Calculated properties

[DFT-r2SCAN] low-density a-InGaZnO4 (ρ = 4.75 g/cm³), Ga atom (bonded to 4 O; 3.76 Å from the defect) at an O vacancy holding one H (charge -1; as H on metal; the missing O was bonded to 2 In and 1 Ga; nearest metals Ga at 1.7 Å, In at 1.9 Å, Ga at 3.3 Å, Zn at 3.6 Å and In at 3.7 Å) (remark: such values missed their lab check; a learned potential made the glass; it may ionize in a larger cell; metals trap two of the electrons, and in HSE06 such forms are almost never as stable as charge +1): C_Q(⁷¹Ga) = -27.6 MHz, quadrupolar asymmetry = 0.66
[LAK on r2SCAN geometries] amorphous Ga2O3, Ga atom (bonded to 4 O; 3.87 Å from the defect) at an O vacancy (charge 0; the missing O was bonded to 4 Ga; nearest metals Ga at 1.5 Å, Ga at 1.8 Å, Ga at 2.3 Å, Ga at 2.3 Å and Ga at 3.4 Å) (remark: such values missed their lab check; a learned potential made the glass): C_Q(⁷¹Ga) = 13.6 MHz
[HSE06 on r2SCAN geometries] amorphous In-Ga oxide (In:Ga = 1:5), Ga atom (bonded to 4 O; to 5 O without the defect; 2.58 Å from the defect) at an O vacancy (charge +2; the missing O was bonded to 3 Ga; nearest metals Ga at 2.1 Å, Ga at 2.6 Å, Ga at 2.7 Å, Ga at 3.1 Å and Ga at 3.4 Å) (remark: such values missed their lab check; a learned potential made the glass; includes a lasting rearrangement of the glass): C_Q(⁷¹Ga) = 17.3 MHz
[HSE06 on r2SCAN geometries] amorphous In-Ga-Zn-O (In:Ga:Zn = 2:1:2), Ga atom (neighbours O at 1.82, 1.87, 1.91 and 1.96 Å; nearest metal Zn at 2.85 Å; 2.78 Å from the defect) at an O vacancy (charge +2; the missing O was bonded to 1 In and 2 Ga; nearest metals Ga at 2.6 Å, In at 2.7 Å, Ga at 2.8 Å, Zn at 3.3 Å and Ga at 3.3 Å) (remark: such values missed their lab check; a learned potential made the glass): C_Q(⁷¹Ga) = 36.4 MHz, quadrupolar asymmetry = 0.61